Simulation summary

Crystal, Space group, Case, Method, Remark, Result, experiment
Ba7B30, P4/mmm, -, r2SCAN+rVV10, -, calculated energy band gap 0.00 eV, -
ordered W₀.₇₅Mo₀.₂₅As₂Te₂, "R3m, No. 160", -, "the study of doping limits (r2SCAN+rVV10, against HSE06's band edges)", -, "lowest Fermi level attainable by p-type doping, referenced to the VBM -0.65 eV; CBM energy minus n-type Fermi-level pinning energy 0.36 eV", -
DyZnAsO, R-3m, -, HSE, 4f levels left out, calculated direct band gap 1.43 eV; calculated E_g^SOC 1.24 eV, -
MnMoO4, Cmcm, (112) surface, r²SCAN, -, surface energy per unit area 0.45 J/m², -
reidite (ZrSiO₄), -, -, HSEsol, -, E_f -3.33 eV/atom, ZrSiO4 (phase not stated): formation enthalpy = -2033.4 kJ/mol (298 K)
Al₃VO₆ (111̄) surface, "R3̄, No. 148", -, r2SCAN+U, -, surface energy per unit area 1.70 J/m², -
CuAs₂O₆, "C2/m, No. 12", -, r²SCAN, -, ρ 5.75 g cm⁻³; formation energy with respect to competing phases -11 meV per atom; atomisation energy per atom 4.12 eV/atom, -
La₂Ru, "I4/mmm, No. 139", -, r2SCAN+rVV10, -, shear modulus 9 GPa; elastic modulus 25 GPa, -